Simulation summary

Compound, Space group, System, Theory, Remark, Result
CaGa₂Al₂(100) slab, P4/nmm, film thickness 6.4 Å, HSE06, -, calculated bandgap 0.00 eV
Zr₄GaSnN₂, P6̄m2, -, HSE06, -, "near-Fermi-level density of states (DOS, window half-width ≈ 0.4 eV) 0.329 states/eV per atom"
Mn₂FePtPd₈, Cm, -, PBEsol, -, total magnetic moment per atom 1.10 μB per atom
Sc₅Si₃, P6₃/mcm, "substitutional Ti on the Sc site (8-fold site), 1 of 30 replaced", HSE06, -, "near-Fermi-level density of states (DOS, window half-width ≈ 0.4 eV) 0.444 states/eV per atom"
Li₂ThBr₆, P3̄1m, "nanosheet, thickness 1 layer", r²SCAN+D3(BJ), -, ionisation energy 7.88 eV
Mg₂Rh₃In, P4/mmm, "substitutional Sn on the In site, 1 of 4 replaced", PBEsol, -, energy of substitution -0.59 eV
Zr₆Ti₁₂O(112̄0) slab, R3̄m, film thickness 9.0 Å, PBEsol, -, surface energy per unit area 1.95 J m-2
MoMnFeAl, F4̄3m, "substitutional Cd on the Mn site, 1 of 8 replaced", TPSS, -, "near-Fermi-level density of states (DOS, window half-width ≈ 0.4 eV) 0.471 states/eV per atom"
Na₂YAgI₆, R3, "neutral Na self-interstitial, 30 atoms per supercell", r²SCAN, "doubtful: the moment doesn't fit the electron count, so bands are partly filled on this k-mesh", net spin magnetic moment per cell 0.837 μB; largest on-site spin moment 0.204 μB
BeHg₂Te₃, P3m1, "neutral Te vacancy (site 6 of 6), 36 atoms per supercell, pure elements as reference", MACE-MPA-0 (machine-learned potential), -, ΔEf 0.59 eV
MnPdO₄, P2₁/c, "substitutional Ag on the Pd site, 1 of 6 replaced", PBEsol, doubtful: it relaxed to a cell whose proportions differ from the given one's by over 8%, net spin magnetic moment per cell 0.981 μB; largest on-site spin moment 2.286 μB
WPt₂Ni₂, C2/m, "neutral Ni vacancy, 30 atoms per supercell", PBEsol, -, "near-Fermi-level density of states (DOS, window half-width ≈ 0.4 eV) 0.841 states/eV per atom"
BaAu₂In, R3̄m, "neutral In self-interstitial, 32 atoms per supercell, pure elements as reference", PET-MAD-S 1.6 (machine-learned potential), -, ΔEf 0.48 eV
D024 TiPt₃, P6₃/mmc, -, WC, "doubtful: the average over energy may be far from the value at the Fermi level itself, and can even change the other way", "near-Fermi-level density of states (DOS, window half-width ≈ 0.4 eV) 0.567 states/eV per atom"
AuSnAs, C2, -, MACE-MPA-0 (machine-learned potential), -, Hill shear modulus 13.19 GPa; VRH-averaged elastic modulus E 35.49 GPa; isotropic Poisson ratio (VRH) 0.346; aggregate compressional wave velocity VP 2.614 km s⁻¹; polycrystalline shear wave velocity 1.270 km s⁻¹; θD^el 142.6 K
Sr2Rh4CuSb3, P-4m2, "neutral Sr vacancy, 30-atom cell, from the pure elements", r²SCAN, -, ΔEf 3.55 eV
α-tungsten monocarbide, -, -, r²SCAN+D3(BJ)+SOC, -, "near-Fermi-level density of states (DOS, window half-width ≈ 0.4 eV) 0.142 states/eV per atom"
Nb₃Mo₃PbSi, R3, -, r²SCAN+SOC, -, "near-Fermi-level density of states (DOS, window half-width ≈ 0.4 eV) 0.440 states/eV per atom"
Fe5Co2Pd2Ni, P4/mmm, -, r²SCAN, -, C13 153.9 GPa; C33 261.4 GPa; C44 100.3 GPa; largest on-site spin moment 3.222 μB; isotropic Poisson ratio (VRH) 0.311
ditungsten trinitride, P6₃/mmc, "nanosheet, 3-layer", rVV10, -, "near-Fermi-level density of states (DOS, window half-width ≈ 0.2 eV) 0.403 states/eV per atom"
CaMn₂NP(100) slab, Cmcm, film thickness 7.1 Å, BEEF-vdW, -, "near-Fermi-level density of states (DOS, window half-width ≈ 0.2 eV) 0.673 states/eV per atom; largest on-site spin moment 2.795 μB"
CsKSiH₆(110) slab, F4̄3m, film thickness 5.7 Å, HSE06, -, EA 1.54 eV
ScZrTi₂P₂, I4mm, "substitutional As on the P site (next to 4 Sc, 4 Ti and 1 Zr), 1 of 10 replaced", r²SCAN, -, "near-Fermi-level density of states (DOS, window half-width ≈ 0.4 eV) 0.701 states/eV per atom"
ordered ZnGa₁.₅Al₁.₅(010) slab, Immm, film thickness 9.9 Å, PBEsol, doubtful, "near-Fermi-level density of states (DOS, window half-width ≈ 0.2 eV) 0.375 states/eV per atom"